DFT results

Formula  System  Method  Remark  Shortest bond from adsorbate O to surface Ru [Å]
SOCl2 adsorbed on Ru(0001), with a quarter layer of O in hcp hollows (2×2)  coverage 0.99 per nm², intact  vdW-DF2  at best metastable, as a reacted form is lower in r2SCAN+rVV10  2.33